Computed values

According to B1WC, RuSi₇Ge₈ in No. 8 (closely spaced dopants) has a calculated largest gap near E_F of 0.509 eV and a calculated E_LUMO − E_HOMO of 0.509 eV.
According to PET-OMat-S (machine-learned potential), the (11-20) surface of Rb2YScS4 in P-3m1 (3.9 Å film) has an E_surf of 0.31 J/m^2.